Simulation summary

According to PBEsol, a neutral Ga vacancy (V(Ga)) in Co2GaGe in Fm-3m, cubic (32-atom cell) has a mean density of states in a window of roughly ±0.4 eV centred on EF of 0.612 states/eV per atom, a spin polarization P close to the Fermi level of 19.21 %, a total magnetization of the cell of 7.502 μ_B and a max. atomic spin moment ms of 0.519 μ_B. According to BEEF-vdW, Hf3Cu2Al7 in C2/m, monoclinic has a mean density of states in a window of roughly ±0.4 eV centred on EF of 0.359 states/eV per atom. According to LDA, neutral H in an interstitial position (H(i)) in vanadium disilicide in I4/mmm, tetragonal (27-atom cell) has a mean density of states in a window of roughly ±0.4 eV centred on EF of 0.398 states/eV per atom. At the r2SCAN level, ZrTi5NbN7 in Cm shows a mean density of states in a window of roughly ±0.4 eV centred on EF of 0.417 states/eV per atom. At the TPSS level, an Al substitutional on Pd (Al(Pd)) (11-fold site) in hexagonal palladium silicide (8.33% Al) shows a mean density of states in a window of roughly ±0.4 eV centred on EF of 0.221 states/eV per atom. According to r2SCAN+SOC, alpha-NbPd3 has a mean density of states in a window of roughly ±0.4 eV centred on EF of 0.477 states/eV per atom. At the PBEsol level, neutral antisite Y on the Zn sublattice (Y(Zn)) in Y8IrZn2 in P-1, triclinic (33-atom cell) shows a mean density of states in a window of roughly ±0.4 eV centred on EF of 0.927 states/eV per atom. According to r2SCAN, a neutral Cr vacancy in V2Cr2GaSe8 in Imm2 (26-atom cell) has a mean density of states in a window of roughly ±0.4 eV centred on EF of 0.255 states/eV per atom, a spin polarization P close to the Fermi level of 78.11 %, a total magnetization of the cell of 12 μ_B and a max. atomic spin moment ms of 2.998 μ_B.